First-principles data

1. CsBeCl3 in C2/m: PBEsol wavenumber of the lowest-lying optical phonon at the Brillouin zone centre (negative if imaginary) 36.30 cm^-1, relative permittivity ε_r (electronic contribution, averaged over directions) 2.704, static refractive index n(0) averaged over directions 1.645